DFT results

- 2H-aluminium nitride, pair made of a missing N atom and O incorporated on the N sublattice, charge -1, spin 1/2, about Cs symmetry, nucleus: Al with 2 N at 2.01 to 2.02 Å and 1 Al at 2.61 Å, with the most spin: r2SCAN on HSE06 geometries (remark: the isotropic part lacks core polarization) ²⁷Al isotropic hyperfine coupling constant 39.2 MHz, ²⁷Al dipolar hyperfine coupling b (A<sub>∥</sub> = a<sub>iso</sub> + 2b) 17.6 MHz
- theta-aluminum(III) oxide, N incorporated on the O sublattice, charge +2, spin 1/2, on the O site with 3 Al at a mean 1.83 Å, about C1 symmetry, nucleus: Al with 5 O at 1.85 to 2.01 Å and 1 N at 2.08 Å, 2.08 Å from the atom with the most spin: hybrid DFT (HSE06) (remark: the isotropic part lacks core polarization) ²⁷Al isotropic hyperfine coupling constant -14.0 MHz, ²⁷Al dipolar hyperfine coupling b (A<sub>∥</sub> = a<sub>iso</sub> + 2b) 1.28 MHz